- La2PuB6C3 [R-3m]: PBEsol (remark: not the ground state; doubtful) E_mix (ref. PuB2C and LaB2C, both R-3m) 58.52 meV per atom